{"compound": "TeSe₃", "space_group": "Cmmm", "method": "GGA-PBEsol", "density of states within about 0.4 eV of the Fermi level [states/eV per atom]": 0.546, "energy of mixing from Te and Se in the Cmmm structure [meV/atom]": -8.657}
{"compound": "orthorhombic nickel germanide", "space_group": "Pnma", "method": "GGA-PBE", "density of states within about 0.4 eV of the Fermi level [states/eV per atom]": 0.346}
{"compound": "VMo3N4", "space_group": "P-3m1", "method": "vdW-DF", "density of states within about 0.4 eV of the Fermi level [states/eV per atom]": 0.422}
{"compound": "ScSn₃", "space_group": "P6₃/mmc", "system": "neutral V(Sc), 24-atom cell", "method": "r²SCAN", "density of states within about 0.4 eV of the Fermi level [states/eV per atom]": 0.515}